{"compound": "ordered In0.5Ga0.5Br2", "space_group": "P2/c", "method": "r²SCAN+rVV10", "formation energy from the elements [eV atom⁻¹]": -0.9}
{"compound": "Mn5Si2", "space_group": "P41212", "method": "r²SCAN", "formation energy from the elements [eV atom⁻¹]": -0.2}
{"compound": "C2H4CdIN5", "space_group": "P21/c", "method": "r²SCAN+rVV10", "formation energy from the elements [eV atom⁻¹]": -0.2}
{"compound": "NpO6Sr2V", "space_group": "P21/c", "method": "r²SCAN", "formation energy from the elements [eV atom⁻¹]": -3.2}
{"compound": "V12CoSi3", "space_group": "Pmmm", "method": "r²SCAN", "formation energy from the elements [eV atom⁻¹]": -0.4}
{"compound": "Cs2(N3)I", "space_group": "P4/mbm", "method": "r²SCAN+rVV10", "formation energy from the elements [eV atom⁻¹]": -0.8}
{"compound": "Y3IrO", "space_group": "Cmcm", "method": "r²SCAN", "formation energy from the elements [eV atom⁻¹]": -1.7}
{"compound": "BaMg2Sn2", "space_group": "I4/mmm", "method": "r²SCAN", "formation energy from the elements [eV atom⁻¹]": -0.6}
{"compound": "AuMn3Pd12", "space_group": "P4/mmm", "method": "r²SCAN", "formation energy from the elements [eV atom⁻¹]": -0.3}
{"compound": "InIrPdZr", "space_group": "F-43m", "method": "r²SCAN", "formation energy from the elements [eV atom⁻¹]": -0.7}
{"compound": "Ba13Ca2", "space_group": "P-1", "method": "r²SCAN", "formation energy from the elements [eV atom⁻¹]": 0.0}
{"compound": "V2Zn", "space_group": "Fmmm", "method": "r²SCAN", "formation energy from the elements [eV atom⁻¹]": -0.1}
{"compound": "C11H14O3S2", "space_group": "P21", "method": "r²SCAN+rVV10", "formation energy from the elements [eV atom⁻¹]": -0.2}
{"compound": "CsNpO6Pu", "space_group": "C2/m", "method": "r²SCAN", "formation energy from the elements [eV atom⁻¹]": -2.9}
{"compound": "Cs2KCu2Br6", "space_group": "C2/m", "method": "r²SCAN+rVV10", "formation energy from the elements [eV atom⁻¹]": -1.3}
{"compound": "S3ScSr2", "space_group": "P-3m1", "method": "r²SCAN", "formation energy from the elements [eV atom⁻¹]": -2.3}
{"compound": "Ba3Gd2IrO9", "space_group": "P-3m1", "method": "r²SCAN", "formation energy from the elements [eV atom⁻¹]": -2.7}
{"compound": "Ba2Cu2F11Fe", "space_group": "P32", "method": "r²SCAN+U", "formation energy from the elements [eV atom⁻¹]": -3.0}
{"compound": "Pa2BeSi3", "space_group": "Pmm2", "method": "r²SCAN", "formation energy from the elements [eV atom⁻¹]": -0.5}
{"compound": "Rb2Se6Y2Zr", "space_group": "C2/m", "method": "r²SCAN+rVV10", "formation energy from the elements [eV atom⁻¹]": -1.9}
{"compound": "SrYZn4", "space_group": "P6/mmm", "method": "r²SCAN", "formation energy from the elements [eV atom⁻¹]": -0.4}
{"compound": "Co6GaTi5", "space_group": "Immm", "method": "r²SCAN", "formation energy from the elements [eV atom⁻¹]": -0.4}
{"compound": "Ba2AgCuS2F2", "space_group": "P-4m2", "method": "r²SCAN", "formation energy from the elements [eV atom⁻¹]": -2.2}
{"compound": "CrRu2Ir", "space_group": "P4/mmm", "method": "r²SCAN", "formation energy from the elements [eV atom⁻¹]": 0.0}